Calculated properties

Task: estimate the optB88-vdW on rev-vdW-DF2 geometries result for an ordered monolayer of the phosphonic acid C4H11O3P (R-PO(OH)2 → RPO3H* + ½ H2, R = butyl) on bare TiN(100) (4.48 molecules per nm², 2 per cell) (remark: not checked against measurements).
Answer: reaction energy per molecule (from the uncoated surface and the gas, negative if favourable) -3.64 eV

Q: What does r2SCAN+rVV10 give for a freestanding (101)-oriented tetragonal HfO2 (P42/nmc) thin film with a thickness of 6 cation layers (indexed on a 3.6 × 3.6 × 5.2 Å cell, bare, doped with 1 Al for Hf and 1 interstitial H per 45 Å² cell, dopants in the middle layers) (remark: not checked against measurements; the doped film is only metastable)?
A: The solution energy (taking up corundum and H2O and giving off monoclinic HfO2) is 1.143 eV per Al and the magnitude of the change on doping in the vacuum-level step is 0.04 eV.

Q: What does DLPNO-CCSD(T)/CBS//B3LYP-D4 plus ωB97M-V/SMD solvation give for the aqueous cleavage of the Si-N bond of Si(NH2)F2-NH2 (a cluster model of silicon nitride) by OH⁻ (3 further explicit waters, etchant at 1 mol/L, associative path) (remark: this method missed its lab check)?
A: The Gibbs energy of the product complex relative to the separated reactants (25 °C) is -78.0 kJ/mol.

Task: estimate the rev-vdW-DF2 result for solid Zn(ptac)2(CH4O)2 (CH4O has SMILES CO) (molecular crystal, space group P-1, 1 formula unit per primitive cell).
Answer: mean Zn-O bond length 2.100 Å, shortest intermolecular O-H contact 1.80 Å, shortest intermolecular C-H contact 2.75 Å, shortest intermolecular O-O contact 2.79 Å and shortest intermolecular Zn-O contact 4.09 Å

Q: What does harmonic transition-state theory on rev-vdW-DF2 give for SiH3OH* dissociation to SiH2OH* + H* at the (110) surface of molybdenum (remark: this method missed its lab check on barriers; it probably has a faster way to split)?
A: The log10 of the forward rate constant in s⁻¹ (200 °C) is 10.8, the log10 of the forward rate constant in s⁻¹ (300 °C) is 11.0, the log10 of the forward rate constant in s⁻¹ (400 °C) is 11.2, the log10 of the backward rate constant in s⁻¹ (300 °C, per site at unit coverages) is 7.7 and the log10 of the reaction probability per collision from the gas (300 °C) is 0.0.

Task: estimate the LAK on r2SCAN geometries result for bulk SnO2 (P42/mnm) in which Cl substitutes for 2.08 mol% of the O (dopant density 1.1×10²¹ cm⁻³) (periodic impurities in the neutral charge state, lattice vectors from r2SCAN before doping, defect point group C_2v, SOC off) (remark: the same calculation in HSE06 missed its lab check; another form is close in energy, and other methods may prefer it).
Answer: calculated change in the band gap on doping (between the host-like band edges) 0.011 eV

Q: What does ωB97M-V/SMD//B3LYP-D4 give for the aqueous cleavage of the P-O bond of PO(OH)2-OSi(OH)3 (a cluster model of phosphosilicate glass) by F⁻ (3 further explicit waters, etchant at 1 mol/L, associative path) (remark: this method missed its lab check)?
A: The Gibbs energy of the reactant complex relative to the separated reactants (25 °C) is -32.8 kJ/mol, the Gibbs energy of the first transition state relative to the separated reactants (P-F forms and H transfer, 25 °C) is 73.3 kJ/mol, the Gibbs energy of the intermediate relative to the separated reactants (adduct, 25 °C) is 59.3 kJ/mol, the Gibbs energy of the second transition state relative to the separated reactants (P-O breaks and H transfer, 25 °C) is 76.2 kJ/mol and the Gibbs energy of the product complex relative to the separated reactants (25 °C) is -32.5 kJ/mol.

Task: estimate the transition-state theory on optB88-vdW//r2SCAN+rVV10 result for the reaction OH* + Si(nBu)(OH)3 → C4H11O3Si* + H2O (Si(nBu)(OH)3 = butyltrihydroxysilane) on amorphous Al2O3 with 7.2 OH/nm² (supercell area 1.11 nm², p_gas = 10 Pa) (remark: r2SCAN+rVV10 missed its lab check on sticking probabilities; one patch of a glass that a learned potential made; the slab has a lower form; with estimated vibrations).
Answer: Arrhenius activation energy of the reaction from the adsorbed state (250 °C) 0.67 eV, log10 of the rate constant of the reaction from the adsorbed state in s⁻¹ (250 °C) 7.3 and log10 of the reaction probability per collision (250 °C) -0.2

Task: estimate the r2SCAN on r2SCAN+rVV10 geometries result for a C atom (bonded to 3 H and Si; C-Si 1.87 Å) of intact adsorbed SiMe2(NMe2)2 on AlN(10-10) (clean surface) (at a coverage of 1.08/nm²) (remark: at best metastable, as a reacted form is lower).
Answer: Bader charge of C (ground state) -0.75 e, Bader charge of C (with the core hole, counting its charge) -1.41 e and adsorbate's gain of Bader electrons with the core hole (which overstates the charge transfer) 0.15

Q: What does ωB97M-V//r2SCAN+rVV10 with a CCSD(T) cluster correction give for the etch step (*O)SiF3 + HF(g) → *OH + SiF4(g) (HF breaking the last Si-O back bond, with a neighbouring group of the surface as the proton's relay; once the site has reacted with 1 HF) on amorphous SiO2 with 4.1 OH per nm² (at a site where one Si atom starts bonded to F at 1.56, F at 1.57, F at 1.57, O at 1.59 Å, 1.45 nm² cell) (remark: r2SCAN+rVV10 missed its lab check on barriers; a higher saddle may lie on the way; a lower path may exist; one patch of a glass that a learned potential made; one site of one small amorphous model; the saddle covers only a later part of the step; the surface is metastable, as it has a lower form)?
A: The activation barrier (from the adsorbed state) is 2.61 eV and the transition-state energy (relative to the separated reactants) is 1.94 eV.

Q: What does RPBE on r2SCAN geometries give for vacancy-mediated Co diffusion in MoN (space group Pnma) (substituting for Mo, with an Mo vacancy partner, cell setting b < c < a, rich conditions bounded by the elemental phases or by spontaneous vacancy formation, other compounds neglected) (remark: the same calculation in r2SCAN missed its lab check; the perfect host can distort, which makes this less sure; diffusion in real samples may be far faster)?
A: The activation energy of diffusion with equilibrium vacancies (Mo-rich) is 2.64 eV and the activation energy of diffusion with equilibrium vacancies (N-rich) is 2.20 eV.

Task: estimate the RPBE//rev-vdW-DF2 result for an amidinate adlayer of MeC(NMe)2 on NiSi(111) terminated by both Ni and Si (1.54 nm² cell, Me-amd: N,N'-dimethylacetamidinate) (remark: not checked against measurements).
Answer: mean formation energy per adsorbate (0.6 per nm², against CH4(g), NH3(g) and H2(g)) 4.39 eV, mean formation energy per adsorbate (1.3 per nm², against CH4(g), NH3(g) and H2(g)) 4.56 eV, mean formation energy per adsorbate (1.9 per nm², against CH4(g), NH3(g) and H2(g)) 4.67 eV, mean formation energy per adsorbate (2.6 per nm², against CH4(g), NH3(g) and H2(g)) 4.92 eV, mean formation energy per adsorbate (3.2 per nm², against CH4(g), NH3(g) and H2(g)) 5.21 eV and mean formation energy per adsorbate (3.9 per nm², against CH4(g), NH3(g) and H2(g)) 5.78 eV